Computed values

## PtYCa (C2/m)
r2SCAN results
intensity reflection coefficient at 450 nm: 40 %
intensity reflection coefficient at 550 nm: 55 %
intensity reflection coefficient at 633 nm: 56 %
intensity reflection coefficient at 650 nm: 56 %

## SnInZn2Ir4 (P4/mmm)
r2SCAN results
intensity reflection coefficient at 450 nm: 46 %
intensity reflection coefficient at 550 nm: 51 %
intensity reflection coefficient at 633 nm: 49 %
intensity reflection coefficient at 650 nm: 49 %

## CaLaPt (P4/mmm)
r2SCAN results
intensity reflection coefficient at 450 nm: 35 %
intensity reflection coefficient at 550 nm: 64 %
intensity reflection coefficient at 633 nm: 62 %
intensity reflection coefficient at 650 nm: 62 %

## BiSnIn2Au4 (Fmmm)
r2SCAN results
intensity reflection coefficient at 450 nm: 83 %
intensity reflection coefficient at 550 nm: 82 %
intensity reflection coefficient at 633 nm: 77 %
intensity reflection coefficient at 650 nm: 77 %